PBEsol on HSE06 geometries predicts that the H–H complex (H_i–H_i) in C-type yttrium sesquioxide (charge -1, spin 1/2, about C3 symmetry, nucleus: Y with 6 O at 2.27 to 2.31 Å, 4.36 Å from the atom with the most spin, mean of 3 alike) (remark: this charge is never the stable one; the isotropic part lacks core polarization) has an isotropic ⁸⁹Y hyperfine coupling a of -3.92 MHz and an axial ⁸⁹Y hyperfine coupling b (A∥ = a + 2b) of -0.55 MHz.